Calculated properties

| Crystal | Space group | System | Theory | BSE binding energy of the lowest singlet exciton [eV] | Energy of the first bright exciton relative to the lowest singlet exciton [meV] | Total oscillator strength of the lowest bright exciton [per nm³] | Polarization-maximized oscillator strength of the lowest bright excitonic transition [per nm³] | Energy of the lowest singlet exciton relative to the lowest triplet [meV] |
|---|---|---|---|---|---|---|---|---|
| double perovskite LiSr$_2$ReO$_6$ | #87 | gap: HSE06 | the Bethe-Salpeter equation (on r2SCAN's bands) | 1.134 | 523 | 0.33 | 1.0 | 475.0 |